Computed values

DFT-r2SCAN predicts that rhombohedral C5 Cr1 Mo2 Zr2 (R3m, no. 160) (+2% uniaxial strain along [0001], other dimensions held) has a total magnetic moment per atom of 0.21 μB per atom.
DFT-r2SCAN gives orthorhombic Cu1 O1 Sc3 (Cmcm, no. 63) (at 6 GPa) a lattice parameter a of 3.248 Å, a unit cell dimension b of 11.09 Å, a c of 8.531 Å, a crystal density of 4.636 g/cc, a mean nearest-neighbor separation of 2.314 Å and a d<sub>min</sub>(Cu–first shell) of 2.654 Å.